Calculated properties

a free pair of neutral calcium and iron atoms (lowest-energy state found, separate α and β spatial orbitals) was studied in scalar-relativistic r²SCAN, where its ⟨S^2⟩ at 0.2 Å separation equals 2.01, its ⟨S^2⟩ at 0.25 Å separation equals 2.01, its ⟨S^2⟩ at 0.3 Å separation equals 2.01, its ⟨S^2⟩ at 0.35 Å separation equals 2.01, its ⟨S^2⟩ at 0.4 Å separation equals 2.01 and its ⟨S^2⟩ at 0.45 Å separation equals 2.01.
Within rev-vdW-DF2, single Na atom on freestanding 1H-TaS2 monolayer with one S vacancy in the top S layer (remark: the same calculation in r2SCAN+rVV10 missed its lab check) is found to have an energy of the transition state for crossing the sheet, with the free atom as zero of 2.18 eV, a transition-state energy of through-layer migration, bulk sodium as reference of 3.20 eV and an E_TS for penetration vs. adatom on the pristine sheet of 5.20 eV.
Within DFT-r2SCAN, an O atom (bonded to 1 In and 2 Ga; 3.16 Å from the defect) at interstitial H (charge -1; as H on metal; nearest metals In at 1.9 Å, In at 2.0 Å, Ga at 2.6 Å, In at 2.9 Å and Ga at 3.4 Å) in non-crystalline In-Ga oxide of metal composition In:Ga = 1:1 (remark: such values missed their lab check; a learned potential made the glass; usually not the lowest form at this charge; includes a lasting rearrangement of the glass) is found to have an oxygen-17 quadrupolar coupling C_Q of 5.22 MHz and a quadrupole asymmetry parameter η of 0.16.
Within LAK on r²SCAN geometries, an O atom (bonded to 1 In, 1 Ga and 2 Zn; 3.89 Å from the defect) at interstitial H (charge -1; as H on metal; nearest metals Ga at 1.6 Å, Ga at 3.3 Å, Zn at 3.5 Å, Zn at 3.5 Å and Ga at 3.6 Å) in InGaZnO4 (amorphous, low density, 4.75 g/cm³) (remark: such values missed their lab check; a learned potential made the glass; usually not the lowest form at this charge; includes a lasting rearrangement of the glass) is found to have an oxygen-17 quadrupolar coupling C_Q of -2.23 MHz.